Simulation summary

Q: What does r²SCAN+rVV10//rev-vdW-DF2 give for the decomposition of surface-bound MoCl₅ to surface-bound MoCl₄ and Cl on Mo(110) with 5.3 coadsorbed CO per nm² (1.12 nm² surface supercell) (remark: the same calculation in rev-vdW-DF2 missed its lab check on clean surfaces' barriers; any barrier to entering the layer is left out)?
A: The transition-state energy referenced to the vapor-phase reactant is -5.75 eV.

Q: What does RPBE//rev-vdW-DF2 give for the reaction Ru(MeCp)2* → Ru(cyclo[C(CH2)CHCHCHCH])(MeCp)* + H* on Ru(0001) precovered with 7.5 CO per nm² (1.59 nm² surface supercell) (remark: any barrier to entering the layer is left out)?
A: The transition-state energy referenced to the vapor-phase reactant is 2.15 eV.

Task: estimate the RPBE//rev-vdW-DF2 result for the reaction Ir(MeCp)(cod)* → Ir(cyclo[C(CH2)CHCHCHCH])(cod)* + H* on Ir(111) precovered with 3.7 NH per nm² (1.61 nm² cell, cod: 1,5-cyclooctadiene) (remark: the layer has a lower arrangement that the search missed; the search may have missed a lower arrangement of the layer; any barrier to entering the layer is left out).
Answer: transition-state energy referenced to the vapor-phase reactant 1.98 eV